Crystal	Symmetry	System	experimental value	Theory	Remark	Result
BiSb3Se3Te3	R3m, no. 160	(001) biaxial strain, ε = +2.4%	-	PBE+D3(BJ)	-	lattice parameter a 4.281 angstrom; cell parameter along the c axis 56.34 angstrom; mass per unit volume 6.655 g/cc; average nearest-neighbour interatomic distance 2.972 angstrom; smallest first-neighbour distance of antimony 2.867 angstrom; longest center-to-vertex distance in the Sb coordination polyhedron 3.190 angstrom
WSSe	Cm, no. 8	(100) biaxial strain, ε = +1.6%	-	PBE+D3(BJ)	-	lattice parameter a 25.50 angstrom; unit-cell parameter b 3.267 angstrom; cell parameter along the c axis 5.654 angstrom; mass per unit volume 8.523 g/cc; average nearest-neighbour interatomic distance 2.459 angstrom; smallest first-neighbour distance of sulfur 2.410 angstrom
HfZrCl6	P312	at 3 GPa	-	PBE+D3(BJ)	-	lattice parameter a 5.915 angstrom; cell parameter along the c axis 5.728 angstrom; mass per unit volume 4.615 g/cc; average nearest-neighbour interatomic distance 2.486 angstrom
hydrogen chloride	I4mm, no. 107	at a pressure of 4 GPa	-	r²SCAN+D3(BJ)	doubtful	lattice parameter a 3.499 angstrom; relative volume variation -22.97 %
HfMoFe2Sb2	R3m, no. 160	-	-	GGA-PBEsol	-	lattice parameter a 4.187 angstrom; cell parameter along the c axis 20.34 angstrom; mass per unit volume 10.16 g/cc; average nearest-neighbour interatomic distance 2.480 angstrom; smallest first-neighbour distance of hafnium 2.605 angstrom; longest center-to-vertex distance in the Hf coordination polyhedron 2.968 angstrom
ZrTiSe4	P2/m, no. 10	(100) biaxial strain, ε = -2.4%	-	r²SCAN+D3(BJ)	-	lattice parameter a 6.161 angstrom; unit-cell parameter b 3.582 angstrom; cell parameter along the c axis 6.208 angstrom; mass per unit volume 5.514 g/cc; average nearest-neighbour interatomic distance 2.574 angstrom; smallest first-neighbour distance of zirconium 2.646 angstrom
Y2Sc2InN5	I4mm, no. 107	-	-	GGA-PBEsol	-	lattice parameter a 3.310 angstrom; cell parameter along the c axis 23.39 angstrom; mass per unit volume 5.865 g/cc; average nearest-neighbour interatomic distance 2.268 angstrom; smallest first-neighbour distance of nitrogen 2.191 angstrom; longest center-to-vertex distance in the N coordination polyhedron 2.559 angstrom
ilmenite-type zinc metastannate	R-3, no. 148	-	a = 5.284, c = 14.091 Å (ilmenite, powder X-ray diffraction)	GGA-PBEsol	-	lattice parameter a 5.315 angstrom; cell parameter along the c axis 14.04 angstrom; mass per unit volume 6.731 g/cc; average nearest-neighbour interatomic distance 2.033 angstrom; smallest first-neighbour distance of oxygen 2.029 angstrom; longest center-to-vertex distance in the O coordination polyhedron 2.284 angstrom